Calculated properties

Compound; System; Method; Remark; Initial-state O 1s core-level shift (CLS) from the mean O binding energy in the defect-free film [eV]; Change in the atom's initial-state O 1s binding energy on introducing the defect [eV]
amorphous phase of InGaZnO4 (3 K/ps quench); "O atom (bonded to 2 In, 1 Ga and 1 Zn; 3.28 Å from the defect) at an O vacancy (charge +2; the missing O was bonded to 2 In, 1 Ga and 1 Zn; nearest metals In at 2.4 Å, In at 2.5 Å, Zn at 2.5 Å, Ga at 2.9 Å and Ga at 3.4 Å)"; r²SCAN; "not checked against measurements; a learned potential made the glass; without the cell's charged background, about 0.2 eV higher per unit of positive charge; with the core hole its sign may differ"; 0.17; 0.25